First-principles data

Within harmonic transition-state theory on rev-vdW-DF2, the surface reaction SiH(CH3)3(ads) → SiH(CH3)2(ads) + CH3(ads) on N(CH3)2-covered Mo(110) (4.5 N(CH3)2 per nm²) (1.12 nm² surface supercell) (remark: this method missed its lab check on clean surfaces' barriers; the layer rearranges into a higher form than its reference, and a lower one may exist; the barrier may be too low, as DFT didn't follow the whole path; may be too fast, as any rise to the separated fragments isn't counted) is found to have a log10 of the forward rate constant in s⁻¹ at 200 °C of -7.9, a log10 of the forward rate constant in s⁻¹ at 300 °C of -4.4, a log10 of the forward rate constant in s⁻¹ at 400 °C of -2.0 and a log10 of the reactive sticking coefficient at 300 °C, neglecting site blocking by the layer of -17.5.
Within harmonic transition-state theory on RPBE//rev-vdW-DF2, the reaction Ru(C6H6)(chd)* + O* → Ru(chd)* + cyclo[CH(O)CHCHCHCHCH]* on Ru(0001) precovered with 5.0 O per nm² (1.59 nm² cell, chd: 1,3-cyclohexadiene) (remark: only an estimate, as no saddle converged; may be too fast, as any rise to the separated fragments isn't counted) is found to have a log10 of the forward rate constant in site⁻¹ s⁻¹ at 200 °C and unit coverages of -3.1, a log10 of the forward rate constant in site⁻¹ s⁻¹ at 300 °C and unit coverages of -0.4 and a log10 of the forward rate constant in site⁻¹ s⁻¹ at 400 °C and unit coverages of 1.5.